When a neutral Zn vacancy (V_Zn) in P2SnZn (Cm, No. 8) (Zn-rich) is calculated with r²SCAN, the E_form is 3.19 eV.

We ran r²SCAN on a neutral Fe vacancy (V_Fe) in Co3FeGa4 (Im-3m, No. 229) (Fe-rich) and found that its E_form is 0.40 eV.